Computed values

CoCuAl<sub>2</sub> (P4/mmm) / SevenNet-l3i5 (machine-learned potential) (remark: doubtful: it relaxed to a cell whose proportions differ from the given one's by over 8%) / formation energy -0.47 eV/atom
ordered Ga<sub>0.4</sub>Al<sub>0.6</sub>P<sub>0.4</sub>As<sub>0.6</sub> (Imm2) / DFT (PBE) / longest center-to-vertex distance in the As coordination polyhedron 2.484 angstrom
LuYZrTa (Pmm2), ε<sub>biax</sub> = -2.25% in the (001) plane / optB88-vdW / average volume per atom 23.6 Å³ per atom
V2O5 (Pmmn), -1% uniaxial strain along [100] / DFT-LDA / longest center-to-vertex distance in the O coordination polyhedron 2.034 angstrom / average strain perpendicular to the loading direction 0.375 %
2H-gold, relaxed from hcp / PBE+D3(BJ)+SOC / N(E) within ~0.2 eV of E<sub>F</sub> 0.311 states/eV per atom / ⟨v<sub>F</sub>⟩ 12.22 10⁵ m/s
PdNiSi<sub>2</sub> (P2<sub>1</sub>/m) / TPSS (remark: doubtful: it includes the strain energy of another functional's geometry) / formation energy -0.49 eV/atom
LaLuTa<sub>2</sub>O<sub>8</sub> (C2) / MACE-MPA-0 (machine-learned potential) / minimum optical phonon frequency ω<sub>min</sub> at the Γ point (imaginary modes negative) 86.78 cm⁻¹
Co8SiGe3 (Imm2), at 8 GPa / DFT (PBEsol) / N(E) within ~0.4 eV of E<sub>F</sub> 1.100 states/eV per atom
Mg<sub>2</sub>ZrGeO<sub>6</sub> (R3) / SevenNet-l3i5 (machine-learned potential) / minimum optical phonon frequency ω<sub>min</sub> at the Γ point (imaginary modes negative) 165.3 cm⁻¹
β-indium monoselenide / DFT-LDA / average volume per atom 28.4 Å³ per atom
ordered Hf<sub>0.5</sub>Ti<sub>0.5</sub>WO<sub>4</sub> (Cmm2), ε<sub>biax</sub> = -1.5% in the (001) plane / DFT-LDA / N(E) within ~0.4 eV of E<sub>F</sub> 0.492 states/eV per atom
PtAgCu4 (Pm) / EAM (force field) / bulk elastic modulus 105 GPa
ScGa2AlO6 (R3), -2% biaxial strain in the (0001) plane / PBEsol0 / calculated energy gap 6.99 eV
ZrNb<sub>3</sub>O<sub>8</sub> (Cmmm) / DFT-LDA / θ<sub>D</sub> from the mean sound velocity 524.5 K
TiMoSSe3 (P3m1) / DFT (PBEsol) (remark: doubtful) / N(E) within ~0.2 eV of E<sub>F</sub> 0.262 states/eV per atom
In<sub>2</sub>Ga<sub>3</sub>AsN<sub>4</sub> (P1), +2.4% uniaxial deformation along [001], cell otherwise fixed / PET-MAD-S 1.6 (machine-learned potential) / energy relative to the unstrained structure 6.259 meV atom⁻¹ / uniaxial stress (tension positive) 5.555 GPa
Cs<sub>3</sub>PtF<sub>5</sub> (P4/mbm) / HSE06@PBE / calculated energy gap 4.91 eV
ordered Mg<sub>0.5</sub>Zn<sub>0.5</sub>Al<sub>2</sub>O<sub>4</sub> (F-43m) / SCAN / calculated E<sub>g</sub>^dir 4.940 eV
Ti<sub>3</sub>CoPd<sub>2</sub>Ge<sub>3</sub> (Amm2) / DFT (PBE) / unit-cell parameter a 3.732 angstrom / lattice parameter b 11.46 angstrom / length of lattice vector c 6.386 angstrom / ρ<sub>calc</sub> 7.699 g/cm^3 / mean nearest-neighbour distance 2.496 angstrom
ScGeGaTe4, sheet / DFT (PBEsol) (remark: doubtful) / workfunction 5.08 eV
Na2Mn2PAs (P4mm), spins ferromagnetic / DFT (PBEsol) / formation energy -0.37 eV/atom
Pb2SbNbO6 (Pmm2) / LAK (remark: doubtful: it includes the strain energy of another functional's geometry) / formation energy -1.90 eV/atom
Zn3SSe2 (P3m1), +1% uniaxial strain along [1-100] / DFT (PBEsol) / effective mass of electrons 0.12 mₑ
Li4Cl3Br (Cmmm), -2% uniaxial strain along [100] / DFT (PBE) / unit-cell parameter a 7.264 angstrom / lattice parameter b 10.56 angstrom / length of lattice vector c 3.715 angstrom / ρ<sub>calc</sub> 2.495 g/cm^3 / mean nearest-neighbour distance 2.586 angstrom / min. Cl–1NN distance 2.550 angstrom